Simulation summary

With HSE06, we obtain for cubic Ge1 O8 Sn6 in #216 a minimum direct CB1–CB2 splitting near the CBM (HSE06, up to 5 eV) of 1.17 eV.